Computed values

crystal & space group & functional & Young's modulus [GPa] \\
\hline
KSr15MgAl7Nb8O48 & R3m, #160 & DFT (r2SCAN) & 267 \\
NbMnSb & P4/nmm, #129 & DFT (r2SCAN) & 81 \\
Ca4La6IrPd39Al10 & Pmm2, #25 & DFT (r2SCAN) & 134 \\
Ni11Mn2O13 & P-1 & r2SCAN+U & 257 \\
LiZn6Mo16TcO56 & P1, #1 & DFT (r2SCAN) & 31 \\
Zn19Sn(CN2)20 & P1, #1 & DFT (r2SCAN) & 60 \\
RbBa4Nb13O22 & I4mm, #107 & DFT (r2SCAN) & 231 \\
Ga33O47 & Pm & DFT (r2SCAN) & 186 \\